Computed values

crystal  symmetry  case  theory  result  lab value
monoclinic As3CdGeSbSn2  Cm, #8  -  PET-OMat-S (machine-learned potential)  volume 30.9 Å³/atom  -
10H-SiC  P3m1  at 16 GPa  HSEsol  calculated band gap 2.86 eV  SiC (2H, P63mc) at ambient pressure: band gap 3.3 eV (298 K, indirect, approximate)
trigonal CsIO6Ti  P312, #149  (0001)-plane biaxial strain: -3%  PBEsol0  calculated smallest direct gap 4.782 eV  -
orthorhombic CdO3Sr2  Immm, #71  in the unit cell of Ca2CdO3  SCAN+rVV10  calculated smallest direct gap 3.423 eV  -